| formula | symmetry | case | method | softest optical mode frequency at q = 0 (negative if unstable) [cm^-1] |
|---|---|---|---|---|
| LiAg₂Sb | No. 225 | - | PET-MAD-S 1.6 (machine-learned potential) | 74.23 |
| Ga₆P₄AsSb | No. 8 | - | GFN1-xTB (tight binding) | 31.75 |
| SnGeSTe | No. 160 | - | GGA-PBEsol | 71.06 |
| CdCl2-type nickel chloride | No. 166 | under biaxial strain of -2% in the (0001) plane | LDA | 186.8 |
| Bi₂S₃ (bismuth sulfide) | - | sheet | GGA-PBE | 42.95 |
| Ag₂PbAsI | No. 156 | - | SCAN | -47.40 |
| Ti₂ZnSn | No. 47 | - | PET-OMat-S (machine-learned potential) | 106.0 |
| GeSi2 | C2/m | +3.6% uniaxial strain along [100] | GFN1-xTB (tight binding) | 89.55 |